DFT results

According to r2SCAN, bismuth in place of an copper atom in amorphous Cu50Ta50 (arithmetic mean over sites) (remark: not checked against measurements; a learned potential made the glass; only 1 site gave a value; sites were chosen for an easy hop of the host's atom) has a solute–vacancy binding energy for an adjacent Cu vacancy (positive = attraction) of 0.16 eV and a ΔE‡ for the hop into a neighboring Cu vacancy of 0.91 eV.